Q: What does r²SCAN give for cubic AsNiSc (space group No. 216)?
A: The unit cell dimension a is 5.799 Å, the density is 6.082 g cm⁻³, the average nearest-neighbor distance ⟨d_NN⟩ is 2.511 Å, the shortest As–neighbor distance in the first coordination shell is 2.511 Å and the longest As–neighbour distance in the first coordination sphere is 2.511 Å.

Q: What does r²SCAN give for CuCdGaTe3 (space group Cm)?
A: The hole effective mass (harmonic mean over directions) is 0.153 m₀, the shear modulus (VRH average) is 21.47 GPa, the E_VRH is 56.14 GPa, the ν (Hill average) is 0.307 and the longitudinal wave velocity of the polycrystalline aggregate is 3.637 km/s.

Q: What does HSE06 give for SrAsH (space group P21/m) (-0.8% biaxial strain in the (010) plane)?
A: The unit cell dimension a is 4.340 Å, the b is 4.812 Å, the lattice constant c is 6.422 Å, the density is 4.085 g cm⁻³, the average nearest-neighbor distance ⟨d_NN⟩ is 1.940 Å and the shortest Sr–neighbor distance in the first coordination shell is 2.730 Å.

Q: What does r²SCAN give for Pb2CdS2Se (space group P-3m1)?
A: The heat of formation is -0.68 eV/atom.

Q: What does PBEsol give for hexagonal Cu3Ti (space group No. 194)?
A: The heat of formation is -0.03 eV/atom.

Q: What does PBEsol+DMFT give for tetragonal CaNRu (space group No. 131)?
A: The calculated band gap is 0.00 eV.

Q: What does r²SCAN give for orthorhombic Ni5Sn (space group No. 65)?
A: The density is 9.586 g cm⁻³, the average nearest-neighbor distance ⟨d_NN⟩ is 2.488 Å, the unit cell dimension a is 3.670 Å, the b is 10.73 Å, the lattice constant c is 3.625 Å and the average Sn-site bond length (12 nearest neighbors) is 2.598 Å.

Q: What does EAM (force field) give for Ta5Pd2 (space group I4/mmm) (+0.8% biaxial strain in the (001) plane)?
A: The volume per atom is 17.6 Å3/atom.

Q: What does HSE12 give for tetragonal Al2MgSe4 (space group No. 121)?
A: The calculated lowest direct band-gap energy E_dir is 3.551 eV.

Q: What does PBEsol give for cubic AgF6Rb2Rh (space group No. 225) (on the lattice of Cs2AgRhF6) (remark: without LO-TO splitting)?
A: The highest phonon wavenumber at q = 0 (without LO–TO splitting) is 476 cm⁻¹.

Q: What does r²SCAN give for orthorhombic CHf4N (space group No. 65)?
A: The EPC constant λ is 0.368 and the electron mean free path λ (300 K) is 6.294 nm.

Task: estimate the optB88-vdW result for trigonal Se3TeW2 (space group No. 156) (+3% biaxial strain in the (0001) plane).
Answer: minimum optical phonon frequency ω_min at the Γ point (imaginary modes negative) 17.86 cm⁻¹